Calculations on the (100) surface of Ir2PdSi2 [P4/mbm] (10.5 Å film) with r2SCAN+SOC yield a N(E) within ~0.2 eV of EF of 0.439 states/eV per atom. With BLYP+SOC, we obtain for the (100) surface of CrFe2Rh [I4/mmm] (3.6 Å film) a N(E) within ~0.2 eV of EF of 1.662 states/eV per atom, a highest spin moment of any atom of 2.025 μB and a maximum on-site orbital magnetic moment (absolute value) of 0.037 μB. With optB88-vdW, we obtain for the (110) surface of NbNi [P4/mmm] (3.8 Å film) a N(E) within ~0.2 eV of EF of 1.118 states/eV per atom. Calculations on a BaIrGa2(11-20) slab [R-3m] (6.4-Å-thick slab) with DFT (PBEsol) yield a N(E) within ~0.2 eV of EF of 0.845 states/eV per atom. With r2SCAN meta-GGA, we obtain for a La2RuZn4(100) slab [P4/nmm] (3.5-Å-thick slab) a N(E) within ~0.2 eV of EF of 0.616 states/eV per atom. Calculations on the (110) surface of Ca2Pd2In3 [C2/m] (8.0 Å film) with r2SCAN+D3(BJ)-ATM (remark: doubtful) yield a N(E) within ~0.2 eV of EF of 0.472 states/eV per atom. With DFT-LDA, we obtain for a Mg3LaY2Ir3(010) slab [Amm2] (18.8-Å-thick slab) a N(E) within ~0.2 eV of EF of 0.472 states/eV per atom. Calculations on the (110) surface of Ti4NiZn [P4/mmm] (6.3 Å film) with r2SCAN+rVV10 yield a N(E) within ~0.2 eV of EF of 0.766 states/eV per atom, a spin polarisation of the electronic states near the Fermi level of 24.70 % and a highest spin moment of any atom of 1.154 μB. Calculations on a BaCaPt2Ga2(11-20) slab [P-3m1] (8.8-Å-thick slab) with vdW-DF yield a N(E) within ~0.2 eV of EF of 0.533 states/eV per atom. Calculations on a BaMg2Ag4Zn(11-20) slab [R-3m] (4.6-Å-thick slab) with DFT (PBEsol) (remark: doubtful) yield a N(E) within ~0.2 eV of EF of 0.382 states/eV per atom. Calculations on the (100) surface of WPd3 [Pmmn] (4.5 Å film) with r2SCAN meta-GGA yield a N(E) within ~0.2 eV of EF of 0.699 states/eV per atom. With vdW-DF, we obtain for Ga2AlNAs2 [Cm] a N(E) within ~0.2 eV of EF of 0.024 states/eV per atom.